gaseous SH(NEt2), name: (diethylamido)hydridosulfur
functional: G0W0@ωB97X-D3(BJ)//ωB97X-D3(BJ)
BE of occupied level 7 (levels counted from the highest, degeneracies grouped): 13.6 eV
BE of occupied level 8 (levels counted from the highest, degeneracies grouped): 14.4 eV
BE of occupied level 9 (levels counted from the highest, degeneracies grouped): 15.4 eV
BE of occupied level 10 (levels counted from the highest, degeneracies grouped): 15.4 eV
BE of occupied level 11 (levels counted from the highest, degeneracies grouped): 16.3 eV
BE of occupied level 12 (levels counted from the highest, degeneracies grouped): 16.4 eV

gaseous Al(iBu)2, name: diisobutylaluminium
functional: G0W0@ωB97X-D3(BJ)//ωB97X-D3(BJ)
remark: not checked against measurements
BE of occupied level 7 (levels counted from the highest, degeneracies grouped): 12.4 eV
BE of occupied level 8 (levels counted from the highest, degeneracies grouped): 12.6 eV
BE of occupied level 9 (levels counted from the highest, degeneracies grouped): 13.3 eV
BE of occupied level 10 (levels counted from the highest, degeneracies grouped): 13.7 eV
BE of occupied level 11 (levels counted from the highest, degeneracies grouped): 14.4 eV
BE of occupied level 12 (levels counted from the highest, degeneracies grouped): 14.6 eV

gaseous ZrHCl2, name: dichlorohydridozirconium
functional: G0W0@ωB97X-D3(BJ)//ωB97X-D3(BJ)
remark: not checked against measurements
BE of occupied level 7 (levels counted from the highest, degeneracies grouped): 24.6 eV
BE of occupied level 8 (levels counted from the highest, degeneracies grouped): 37.9 eV
BE of occupied level 9 (levels counted from the highest, degeneracies grouped): 38.5 eV

gaseous CH2Br2, name: dibromomethane
functional: G0W0@ωB97X-D3(BJ)//ωB97X-D3(BJ)
remark: not checked against measurements
BE of occupied level 7 (levels counted from the highest, degeneracies grouped): 21.5 eV
BE of occupied level 8 (levels counted from the highest, degeneracies grouped): 24.8 eV
BE of occupied level 9 (levels counted from the highest, degeneracies grouped): 26.7 eV